Relaxed structures from a DFT study of BH3 adsorbed on Rh(211) precovered with 1.7 hfac per nm²

They can include metastable forms and reference structures, such as a clean host or a free molecule. Learned potentials proposed many of the starting structures, and made any amorphous part.

A slab (BC15F18H6O6Rh120), relaxed in rev-vdW-DF2 with the first 60 atoms held:
166
Lattice="13.4753 0 0 -2.6951 13.2031 0 0 0 27.5" pbc="T T F"
Rh 6.738 0 6
Rh -0.27 1.32 6
Rh 6.199 2.641 6
Rh -0.808 3.961 6
Rh 5.66 5.281 6
Rh -1.347 6.601 6
Rh 5.121 7.922 6
Rh -1.887 9.242 6
Rh 4.582 10.562 6
Rh -2.426 11.883 6
Rh 2.156 0.44 6.778
Rh 8.624 1.76 6.778
Rh 1.617 3.081 6.778
Rh 8.085 4.401 6.778
Rh 1.078 5.721 6.778
Rh 7.546 7.042 6.778
Rh 0.539 8.362 6.778
Rh 7.007 9.682 6.778
Rh 0 11.002 6.778
Rh 6.468 12.323 6.778
Rh 11.05 0.88 7.556
Rh 4.043 2.2 7.556
Rh 10.511 3.521 7.556
Rh 3.504 4.841 7.556
Rh 9.972 6.161 7.556
Rh 2.965 7.482 7.556
Rh 9.433 8.802 7.556
Rh 2.426 10.122 7.556
Rh 8.894 11.443 7.556
Rh 1.887 12.763 7.556
Rh 0 0 8.334
Rh 6.468 1.32 8.334
Rh -0.539 2.641 8.334
Rh 5.929 3.961 8.334
Rh -1.078 5.281 8.334
Rh 5.39 6.601 8.334
Rh -1.617 7.922 8.334
Rh 4.851 9.242 8.334
Rh -2.156 10.562 8.334
Rh 4.312 11.883 8.334
Rh 8.894 0.44 9.112
Rh 1.887 1.76 9.112
Rh 8.355 3.081 9.112
Rh 1.347 4.401 9.112
Rh 7.816 5.721 9.112
Rh 0.808 7.042 9.112
Rh 7.277 8.362 9.112
Rh 0.27 9.682 9.112
Rh 6.738 11.002 9.112
Rh -0.269 12.323 9.112
Rh 4.312 0.88 9.89
Rh 10.78 2.2 9.89
Rh 3.773 3.521 9.89
Rh 10.241 4.841 9.89
Rh 3.234 6.161 9.89
Rh 9.702 7.482 9.89
Rh 2.695 8.802 9.89
Rh 9.163 10.122 9.89
Rh 2.156 11.443 9.89
Rh 8.624 12.763 9.89
Rh 6.179 2.632 10.649
Rh 12.647 3.957 10.647
Rh 5.634 5.276 10.645
Rh 5.101 7.925 10.649
Rh 11.04 11.883 10.643
Rh 13.185 1.313 10.655
Rh 12.108 6.599 10.653
Rh 11.563 9.237 10.655
Rh 4.565 10.563 10.659
Rh 4.016 13.195 10.665
Rh 2.136 0.443 11.422
Rh 8.605 1.75 11.392
Rh 1.589 3.07 11.415
Rh 8.057 4.396 11.396
Rh 1.063 5.714 11.387
Rh 7.518 7.04 11.401
Rh 0.515 8.36 11.394
Rh 6.992 9.691 11.415
Rh -0.022 10.999 11.4
Rh 6.449 12.312 11.425
Rh 11.05 0.889 12.223
Rh 4.041 2.185 12.196
Rh 10.513 3.526 12.183
Rh 3.509 4.842 12.218
Rh 9.975 6.157 12.208
Rh 2.967 7.484 12.178
Rh 9.426 8.786 12.227
Rh 2.43 10.123 12.22
Rh 8.913 11.445 12.169
Rh 1.892 12.746 12.254
Rh 6.473 1.32 13.027
Rh 12.932 2.645 13.005
Rh 5.935 3.961 13.01
Rh -1.064 5.279 13.01
Rh 5.38 6.603 13.005
Rh -1.61 7.917 13.028
Rh 4.863 9.243 13.013
Rh 11.307 10.565 13.012
Rh 4.317 11.894 13.034
Rh -2.687 13.193 13.01
Rh 8.891 0.478 13.696
Rh 1.86 1.774 13.747
Rh 8.319 3.074 13.678
Rh 1.358 4.422 13.685
Rh 7.772 5.722 13.684
Rh 0.774 7.029 13.675
Rh 7.26 8.337 13.685
Rh 0.224 9.675 13.688
Rh -0.3 12.284 13.687
Rh 6.698 11.001 13.768
Rh 3.785 3.522 14.443
Rh 4.246 0.86 14.52
Rh 10.735 2.221 14.488
Rh 10.187 4.821 14.461
Rh 3.182 6.168 14.462
Rh 9.674 7.462 14.468
Rh 2.652 8.77 14.474
Rh 9.182 10.064 14.481
Rh 2.104 11.406 14.483
Rh 8.635 12.827 14.481
H 6.535 10.988 15.578
B 7.826 11.232 15.581
O 1.344 1.623 15.799
H 8.499 10.267 16.157
H 8.085 12.382 16.156
O 11.165 2.919 16.323
C 10.961 4.233 16.338
O 3.582 6.788 16.321
C 4.396 1.882 16.442
O 4.012 3.145 16.389
C 3.404 8.102 16.355
C 3.475 0.749 16.542
F -0.147 4.484 16.506
C 9.574 4.707 16.518
O 9.448 7.131 16.518
F 5.768 8.417 16.453
C 2.031 8.628 16.493
C 2.042 0.913 16.557
F 6.688 2.543 16.584
O 1.895 11.04 16.555
F 12.148 6.318 16.655
H 8.899 3.884 16.784
H 1.32 7.831 16.752
C 12.155 4.993 16.939
F 4.525 10.165 16.891
F 6.242 0.443 17.019
C 9.111 5.999 16.952
C 4.598 8.817 16.998
C 5.767 1.707 17.12
C 1.689 9.916 17.062
H 1.155 13.092 17.105
F -1.385 11.968 17.228
F 6.815 5.628 17.381
C 1.246 0.078 17.59
F -0.04 0.437 17.634
C 7.969 5.991 17.998
F -0.314 9.402 18.221
F 12.133 4.872 18.289
F 4.644 8.52 18.319
F 5.672 2.002 18.437
C 0.94 9.881 18.414
F 7.797 7.197 18.55
F 1.773 0.197 18.826
F 8.212 5.095 18.98
F 0.858 11.096 18.971
F 1.57 9.054 19.276

A slab (BC15F18H6O6Rh120), relaxed in rev-vdW-DF2 with the first 60 atoms held:
166
Lattice="13.4753 0 0 -2.6951 13.2031 0 0 0 27.5" pbc="T T F"
Rh 6.738 0 6
Rh -0.27 1.32 6
Rh 6.199 2.641 6
Rh -0.808 3.961 6
Rh 5.66 5.281 6
Rh -1.347 6.601 6
Rh 5.121 7.922 6
Rh -1.887 9.242 6
Rh 4.582 10.562 6
Rh -2.426 11.883 6
Rh 2.156 0.44 6.778
Rh 8.624 1.76 6.778
Rh 1.617 3.081 6.778
Rh 8.085 4.401 6.778
Rh 1.078 5.721 6.778
Rh 7.546 7.042 6.778
Rh 0.539 8.362 6.778
Rh 7.007 9.682 6.778
Rh 0 11.002 6.778
Rh 6.468 12.323 6.778
Rh 11.05 0.88 7.556
Rh 4.043 2.2 7.556
Rh 10.511 3.521 7.556
Rh 3.504 4.841 7.556
Rh 9.972 6.161 7.556
Rh 2.965 7.482 7.556
Rh 9.433 8.802 7.556
Rh 2.426 10.122 7.556
Rh 8.894 11.443 7.556
Rh 1.887 12.763 7.556
Rh 0 0 8.334
Rh 6.468 1.32 8.334
Rh -0.539 2.641 8.334
Rh 5.929 3.961 8.334
Rh -1.078 5.281 8.334
Rh 5.39 6.601 8.334
Rh -1.617 7.922 8.334
Rh 4.851 9.242 8.334
Rh -2.156 10.562 8.334
Rh 4.312 11.883 8.334
Rh 8.894 0.44 9.112
Rh 1.887 1.76 9.112
Rh 8.355 3.081 9.112
Rh 1.347 4.401 9.112
Rh 7.816 5.721 9.112
Rh 0.808 7.042 9.112
Rh 7.277 8.362 9.112
Rh 0.27 9.682 9.112
Rh 6.738 11.002 9.112
Rh -0.269 12.323 9.112
Rh 4.312 0.88 9.89
Rh 10.78 2.2 9.89
Rh 3.773 3.521 9.89
Rh 10.241 4.841 9.89
Rh 3.234 6.161 9.89
Rh 9.702 7.482 9.89
Rh 2.695 8.802 9.89
Rh 9.163 10.122 9.89
Rh 2.156 11.443 9.89
Rh 8.624 12.763 9.89
Rh 6.179 2.632 10.649
Rh 12.647 3.957 10.647
Rh 5.634 5.276 10.645
Rh 5.101 7.925 10.649
Rh 11.041 11.883 10.643
Rh 13.185 1.313 10.655
Rh 12.108 6.599 10.653
Rh 11.563 9.237 10.655
Rh 4.565 10.563 10.66
Rh 4.016 13.195 10.665
Rh 2.136 0.443 11.422
Rh 8.605 1.75 11.392
Rh 1.589 3.069 11.415
Rh 8.057 4.396 11.396
Rh 1.063 5.713 11.387
Rh 7.518 7.04 11.4
Rh 0.515 8.36 11.394
Rh 6.993 9.691 11.415
Rh -0.022 10.999 11.4
Rh 6.449 12.312 11.425
Rh 11.05 0.889 12.223
Rh 4.041 2.185 12.195
Rh 10.512 3.527 12.183
Rh 3.509 4.842 12.218
Rh 9.975 6.158 12.208
Rh 2.967 7.484 12.178
Rh 9.426 8.786 12.228
Rh 2.43 10.123 12.22
Rh 8.913 11.445 12.169
Rh 1.892 12.746 12.254
Rh 6.473 1.321 13.026
Rh 12.932 2.645 13.005
Rh 5.935 3.961 13.01
Rh -1.064 5.279 13.011
Rh 5.38 6.603 13.005
Rh -1.61 7.917 13.028
Rh 4.863 9.243 13.013
Rh 11.307 10.565 13.012
Rh 4.317 11.894 13.034
Rh -2.686 13.194 13.01
Rh 8.891 0.478 13.696
Rh 1.861 1.773 13.748
Rh 8.319 3.074 13.678
Rh 1.358 4.422 13.685
Rh 7.772 5.722 13.684
Rh 0.774 7.029 13.675
Rh 7.26 8.337 13.684
Rh 0.224 9.675 13.688
Rh -0.3 12.284 13.687
Rh 6.699 11.001 13.768
Rh 3.786 3.522 14.443
Rh 4.247 0.86 14.52
Rh 10.735 2.221 14.488
Rh 10.186 4.821 14.461
Rh 3.182 6.168 14.462
Rh 9.673 7.462 14.467
Rh 2.652 8.769 14.474
Rh 9.182 10.064 14.481
Rh 2.104 11.406 14.484
Rh 8.635 12.828 14.481
H 6.537 10.99 15.58
B 7.826 11.233 15.581
O 1.347 1.622 15.801
H 8.502 10.269 16.156
H 8.087 12.384 16.155
O 11.155 2.918 16.327
C 10.953 4.232 16.341
O 3.584 6.786 16.321
C 4.4 1.884 16.441
O 4.015 3.146 16.388
C 3.406 8.1 16.356
C 3.48 0.75 16.543
F -0.155 4.481 16.512
C 9.567 4.71 16.516
O 9.441 7.134 16.517
F 5.77 8.413 16.454
C 2.033 8.627 16.494
C 2.046 0.915 16.56
F 6.693 2.54 16.576
O 1.9 11.039 16.555
F 12.142 6.316 16.655
H 8.889 3.89 16.78
H 1.322 7.831 16.753
C 12.148 4.992 16.942
F 4.528 10.164 16.887
F 6.243 0.444 17.022
C 9.11 6.003 16.956
C 4.6 8.816 16.998
C 5.771 1.709 17.117
C 1.691 9.915 17.062
H 1.161 13.095 17.106
F -1.389 11.975 17.236
F 6.826 5.604 17.425
C 1.252 0.085 17.599
F -0.032 0.451 17.651
C 7.984 5.995 18.019
F -0.318 9.406 18.21
F 12.123 4.875 18.293
F 4.646 8.523 18.319
F 5.679 2.011 18.433
C 0.937 9.88 18.41
F 7.8 7.206 18.556
F 1.788 0.201 18.831
F 8.257 5.118 19.011
F 0.858 11.094 18.971
F 1.56 9.048 19.274

A slab (BC15F18H6O6Rh120), relaxed in rev-vdW-DF2 with the first 60 atoms held:
166
Lattice="13.4753 0 0 -2.6951 13.2031 0 0 0 27.5" pbc="T T F"
Rh 6.738 0 6
Rh -0.27 1.32 6
Rh 6.199 2.641 6
Rh -0.808 3.961 6
Rh 5.66 5.281 6
Rh -1.347 6.601 6
Rh 5.121 7.922 6
Rh -1.887 9.242 6
Rh 4.582 10.562 6
Rh -2.426 11.883 6
Rh 2.156 0.44 6.778
Rh 8.624 1.76 6.778
Rh 1.617 3.081 6.778
Rh 8.085 4.401 6.778
Rh 1.078 5.721 6.778
Rh 7.546 7.042 6.778
Rh 0.539 8.362 6.778
Rh 7.007 9.682 6.778
Rh 0 11.002 6.778
Rh 6.468 12.323 6.778
Rh 11.05 0.88 7.556
Rh 4.043 2.2 7.556
Rh 10.511 3.521 7.556
Rh 3.504 4.841 7.556
Rh 9.972 6.161 7.556
Rh 2.965 7.482 7.556
Rh 9.433 8.802 7.556
Rh 2.426 10.122 7.556
Rh 8.894 11.443 7.556
Rh 1.887 12.763 7.556
Rh 0 0 8.334
Rh 6.468 1.32 8.334
Rh -0.539 2.641 8.334
Rh 5.929 3.961 8.334
Rh -1.078 5.281 8.334
Rh 5.39 6.601 8.334
Rh -1.617 7.922 8.334
Rh 4.851 9.242 8.334
Rh -2.156 10.562 8.334
Rh 4.312 11.883 8.334
Rh 8.894 0.44 9.112
Rh 1.887 1.76 9.112
Rh 8.355 3.081 9.112
Rh 1.347 4.401 9.112
Rh 7.816 5.721 9.112
Rh 0.808 7.042 9.112
Rh 7.277 8.362 9.112
Rh 0.27 9.682 9.112
Rh 6.738 11.002 9.112
Rh -0.269 12.323 9.112
Rh 4.312 0.88 9.89
Rh 10.78 2.2 9.89
Rh 3.773 3.521 9.89
Rh 10.241 4.841 9.89
Rh 3.234 6.161 9.89
Rh 9.702 7.482 9.89
Rh 2.695 8.802 9.89
Rh 9.163 10.122 9.89
Rh 2.156 11.443 9.89
Rh 8.624 12.763 9.89
Rh 12.655 3.955 10.639
Rh 4.562 10.556 10.65
Rh 11.032 11.877 10.647
Rh 13.18 1.314 10.652
Rh 6.183 2.638 10.653
Rh 5.644 5.276 10.65
Rh 12.105 6.595 10.652
Rh 5.094 7.918 10.655
Rh 11.572 9.236 10.65
Rh 4.017 13.201 10.65
Rh 2.135 0.431 11.398
Rh 8.602 1.765 11.428
Rh 1.596 3.073 11.393
Rh 8.076 4.389 11.422
Rh 1.054 5.718 11.397
Rh 7.517 7.033 11.402
Rh 0.511 8.361 11.423
Rh 6.984 9.677 11.395
Rh -0.017 10.988 11.418
Rh 6.439 12.318 11.402
Rh 11.046 0.861 12.227
Rh 4.038 2.208 12.201
Rh 10.528 3.522 12.168
Rh 3.506 4.843 12.185
Rh 9.973 6.168 12.22
Rh 2.966 7.474 12.231
Rh 9.43 8.809 12.186
Rh 2.421 10.114 12.198
Rh 8.894 11.439 12.2
Rh 1.893 12.778 12.233
Rh 0.006 0.003 13.015
Rh 6.478 1.315 13.018
Rh -0.53 2.643 13.021
Rh 5.945 3.977 13.005
Rh 12.394 5.264 13.008
Rh 5.376 6.602 13.021
Rh 11.857 7.911 13.011
Rh 4.865 9.25 13.028
Rh -2.145 10.571 13
Rh 4.309 11.88 13.01
Rh 8.885 0.405 13.693
Rh 1.863 1.753 13.685
Rh 1.31 4.388 13.682
Rh 7.812 5.76 13.691
Rh 0.797 6.998 13.681
Rh 7.24 8.359 13.691
Rh 6.725 10.992 13.693
Rh -0.275 12.332 13.688
Rh 8.312 3.073 13.774
Rh 0.25 9.677 13.767
Rh 4.262 0.901 14.461
Rh 10.8 2.141 14.475
Rh 3.779 3.52 14.476
Rh 10.243 4.901 14.482
Rh 3.201 6.127 14.472
Rh 9.652 7.496 14.484
Rh 2.664 8.786 14.501
Rh 9.18 10.128 14.484
Rh 2.14 11.447 14.451
Rh 8.601 12.732 14.472
H 8.149 3.035 15.58
B 9.441 3.303 15.583
O -0.212 9.344 15.846
H 10.122 2.343 16.156
H 9.687 4.453 16.159
H 11.382 10.114 16.151
C 10.339 10.455 16.217
C 4.658 3.653 16.409
C 3.297 4.22 16.428
O 3.171 5.545 16.408
O 9.902 8.09 16.374
C 2.752 9.826 16.433
O 2.241 11.044 16.403
O 9.359 12.662 16.423
O 4.705 1.228 16.462
H 5.415 4.437 16.523
C 0.537 8.598 16.535
C 9.43 9.33 16.463
F 4.975 10.678 16.491
C 1.967 8.6 16.555
F 0.942 3.986 16.693
F -0.827 6.652 16.681
C 10.207 11.803 16.746
C 5.089 2.35 16.871
F 4.706 8.546 16.937
F 2.147 2.197 17.056
H 2.441 7.773 17.087
C 4.151 9.773 17.059
F -1 12.409 17.051
C 2.134 3.544 17.164
F 7.358 8.473 17.227
C -0.213 7.59 17.443
F 7.655 10.634 17.416
C 8.273 9.433 17.456
F 7.044 1.29 17.743
C -2.167 12.254 17.734
C 6.168 2.281 17.98
F 6.861 3.44 18.084
F -1.152 8.235 18.162
F 0.224 0.208 18.329
F 0.612 6.955 18.297
F 4.081 10.059 18.381
F 2.187 3.849 18.482
F 8.743 9.262 18.718
F -1.966 11.313 18.681
F 5.566 2.048 19.167

A slab (BC15F18H6O6Rh120), relaxed in rev-vdW-DF2 with the first 60 atoms held:
166
Lattice="13.4753 0 0 -2.6951 13.2031 0 0 0 27.5" pbc="T T F"
Rh 6.738 0 6
Rh -0.27 1.32 6
Rh 6.199 2.641 6
Rh -0.808 3.961 6
Rh 5.66 5.281 6
Rh -1.347 6.601 6
Rh 5.121 7.922 6
Rh -1.887 9.242 6
Rh 4.582 10.562 6
Rh -2.426 11.883 6
Rh 2.156 0.44 6.778
Rh 8.624 1.76 6.778
Rh 1.617 3.081 6.778
Rh 8.085 4.401 6.778
Rh 1.078 5.721 6.778
Rh 7.546 7.042 6.778
Rh 0.539 8.362 6.778
Rh 7.007 9.682 6.778
Rh 0 11.002 6.778
Rh 6.468 12.323 6.778
Rh 11.05 0.88 7.556
Rh 4.043 2.2 7.556
Rh 10.511 3.521 7.556
Rh 3.504 4.841 7.556
Rh 9.972 6.161 7.556
Rh 2.965 7.482 7.556
Rh 9.433 8.802 7.556
Rh 2.426 10.122 7.556
Rh 8.894 11.443 7.556
Rh 1.887 12.763 7.556
Rh 0 0 8.334
Rh 6.468 1.32 8.334
Rh -0.539 2.641 8.334
Rh 5.929 3.961 8.334
Rh -1.078 5.281 8.334
Rh 5.39 6.601 8.334
Rh -1.617 7.922 8.334
Rh 4.851 9.242 8.334
Rh -2.156 10.562 8.334
Rh 4.312 11.883 8.334
Rh 8.894 0.44 9.112
Rh 1.887 1.76 9.112
Rh 8.355 3.081 9.112
Rh 1.347 4.401 9.112
Rh 7.816 5.721 9.112
Rh 0.808 7.042 9.112
Rh 7.277 8.362 9.112
Rh 0.27 9.682 9.112
Rh 6.738 11.002 9.112
Rh -0.269 12.323 9.112
Rh 4.312 0.88 9.89
Rh 10.78 2.2 9.89
Rh 3.773 3.521 9.89
Rh 10.241 4.841 9.89
Rh 3.234 6.161 9.89
Rh 9.702 7.482 9.89
Rh 2.695 8.802 9.89
Rh 9.163 10.122 9.89
Rh 2.156 11.443 9.89
Rh 8.624 12.763 9.89
Rh 12.655 3.955 10.639
Rh 4.562 10.556 10.65
Rh 11.032 11.877 10.647
Rh 13.18 1.315 10.652
Rh 6.183 2.638 10.653
Rh 5.644 5.276 10.65
Rh 12.105 6.595 10.652
Rh 5.094 7.919 10.655
Rh 11.572 9.237 10.65
Rh 4.017 13.201 10.65
Rh 2.135 0.431 11.398
Rh 8.602 1.765 11.428
Rh 1.596 3.073 11.393
Rh 8.076 4.389 11.422
Rh 1.054 5.718 11.397
Rh 7.517 7.033 11.402
Rh 0.511 8.361 11.423
Rh 6.985 9.677 11.395
Rh -0.017 10.988 11.418
Rh 6.439 12.318 11.401
Rh 11.047 0.862 12.227
Rh 4.038 2.208 12.201
Rh 10.529 3.522 12.168
Rh 3.506 4.843 12.185
Rh 9.973 6.168 12.22
Rh 2.966 7.475 12.231
Rh 9.43 8.809 12.186
Rh 2.422 10.114 12.198
Rh 8.894 11.439 12.2
Rh 1.893 12.778 12.233
Rh 0.006 0.003 13.015
Rh 6.478 1.315 13.018
Rh -0.53 2.644 13.021
Rh 5.944 3.977 13.005
Rh 12.394 5.265 13.009
Rh 5.376 6.602 13.021
Rh 11.857 7.912 13.011
Rh 4.865 9.25 13.028
Rh -2.144 10.571 13
Rh 4.31 11.88 13.01
Rh 8.886 0.405 13.693
Rh 1.863 1.754 13.685
Rh 1.31 4.388 13.682
Rh 7.812 5.76 13.691
Rh 0.798 6.998 13.681
Rh 7.241 8.359 13.691
Rh 6.725 10.992 13.693
Rh -0.275 12.333 13.688
Rh 8.312 3.073 13.775
Rh 0.251 9.677 13.767
Rh 4.266 0.901 14.46
Rh 10.8 2.141 14.475
Rh 3.778 3.519 14.476
Rh 10.242 4.9 14.483
Rh 3.201 6.127 14.472
Rh 9.653 7.496 14.484
Rh 2.664 8.787 14.502
Rh 9.181 10.128 14.484
Rh 2.141 11.448 14.45
Rh 8.601 12.732 14.473
H 8.149 3.034 15.583
B 9.44 3.302 15.584
O -0.209 9.344 15.847
H 10.123 2.344 16.157
H 9.687 4.451 16.16
H 11.384 10.11 16.15
C 10.343 10.455 16.216
C 4.661 3.65 16.401
C 3.305 4.225 16.431
O 3.184 5.55 16.41
O 9.902 8.091 16.374
C 2.752 9.832 16.433
O 2.238 11.048 16.403
O 9.365 12.662 16.421
O 4.717 1.226 16.461
H 5.425 4.428 16.51
C 0.541 8.598 16.536
C 9.432 9.332 16.463
F 4.973 10.693 16.489
C 1.971 8.604 16.557
F 0.95 3.988 16.693
F -0.824 6.653 16.678
C 10.214 11.803 16.743
C 5.081 2.347 16.885
F 4.713 8.558 16.93
F -0.995 12.42 17.038
F 2.16 2.205 17.072
H 2.448 7.779 17.089
C 4.153 9.783 17.056
C 2.142 3.553 17.17
F 7.363 8.473 17.236
C -0.208 7.588 17.441
F 7.654 10.637 17.411
C 8.276 9.437 17.457
C -2.158 12.255 17.728
F 6.901 1.22 17.95
C 6.107 2.296 18.044
F 6.892 3.401 18.062
F -1.144 8.232 18.164
F 0.231 0.205 18.329
F 0.619 6.949 18.291
F 4.083 10.066 18.379
F 2.191 3.868 18.485
F 8.748 9.276 18.719
F -1.946 11.312 18.67
F 5.441 2.241 19.219
